two-atom system of uncharged N and Mo in free space, head-on approach along the lowest potential curve found, at the stated c.m. energy | scalar-relativistic CCSD(T) (remark: not checked against measurements) | distance of closest approach r0 at E = 1 eV 1.280 Å | distance of closest approach r0 at E = 3 eV 1.242 Å | distance of closest approach r0 at E = 10 eV 1.149 Å | distance of closest approach r0 at E = 30 eV 1.009 Å | distance of closest approach r0 at E = 100 eV 0.818 Å | distance of closest approach r0 at E = 300 eV 0.628 Å
two-atom system of uncharged Kr and Pd in free space, head-on approach along the lowest potential curve found, at the stated c.m. energy | scalar-relativistic ωB97M-V (remark: not checked against measurements) | distance of closest approach r0 at E = 1000 eV 0.658 Å | distance of closest approach r0 at E = 3000 eV 0.4683 Å
two-atom system of uncharged Xe and Hf in free space, head-on approach along the lowest potential curve found, at the stated c.m. energy | scalar-relativistic MP2 (remark: not checked against measurements) | distance of closest approach r0 at E = 300 eV 1.007 Å
two-atom system of uncharged Si and Fe in free space, head-on approach along the lowest potential curve found, at the stated c.m. energy | scalar-relativistic ωB97M-V (remark: not checked against measurements) | distance of closest approach r0 at E = 1000 eV 0.4498 Å | distance of closest approach r0 at E = 3000 eV 0.2974 Å